Computed values

At the the study of a defect (r2SCAN, against HSE06's band edges) level, Ge substituting for As in caesium metaarsenite (space group Pbcm) shows a defect's formation energy in mid-gap, under the growth that favours it of 1.35 eV and a peak energy of the acceptor's emission of 1.70 eV.
At the the study of a defect (r2SCAN, against HSE06's band edges) level, Ag vacancy in YAgTe2 (space group P3m1) shows a defect's formation energy in mid-gap, under the growth that favours it of -0.36 eV.
At the the study of a defect (r2SCAN+rVV10, against HSE06's band edges) level, a H interstitial defect in AsNaSr (space group P6̄2m) shows a defect's formation energy in mid-gap, under the growth that favours it of 1.33 eV.
According to the study of a defect (r2SCAN, against HSE06's band edges, with one trapped carrier's self-interaction removed), interstitial H in TaO(PO4) (space group P4/n) has a defect's formation energy in mid-gap, under the growth that favours it of 0.28 eV.
According to the study of a defect (r2SCAN, against HSE06's band edges, with one trapped carrier's self-interaction removed), F substituting for O in Na₂O₁₀Sc₂Si₃ (space group P1̄) has a defect's formation energy in mid-gap, under the growth that favours it of 0.09 eV.
According to the study of a defect (r2SCAN+rVV10, against HSE06's band edges, with one trapped carrier's self-interaction removed), Zn substituting for Al in Al₂S₂Te (space group I4₁md) has a defect's formation energy in mid-gap, under the growth that favours it of 0.41 eV.
According to the study of a defect (r2SCAN+rVV10, against HSE06's band edges), Na substituting for Ca in BiCa₂I (space group R3̄m) has a defect's formation energy in mid-gap, under the growth that favours it of 0.35 eV.
At the the study of a defect (r2SCAN+rVV10, against HSE06's band edges) level, a H interstitial defect in dicesium trisulfide (space group Cmc2₁) shows a defect's formation energy in mid-gap, under the growth that favours it of 0.70 eV.
At the the study of a defect (r2SCAN+rVV10, against HSE06's band edges) level, interstitial H in K2ThS3 (space group C2/m) shows a defect's formation energy in mid-gap, under the growth that favours it of 1.54 eV.
According to the study of a defect (r2SCAN+rVV10, against HSE06's band edges), a H interstitial defect in yellow-phase caesium tin iodide has a defect's formation energy in mid-gap, under the growth that favours it of 1.59 eV.
At the the study of a defect (r2SCAN+rVV10, against HSE06's band edges) level, Be substituting for B in B₂LiPS₂ (space group I4̄m2) shows a defect's formation energy in mid-gap, under the growth that favours it of 0.80 eV.
According to the study of a defect (r2SCAN+rVV10, against HSE06's band edges), a H interstitial defect in Ba₂GaTe₅Y (space group Cmc2₁) has a defect's formation energy in mid-gap, under the growth that favours it of 1.39 eV and a formation energy of interstitial H⁺ at the valence-band top of 0.84 eV.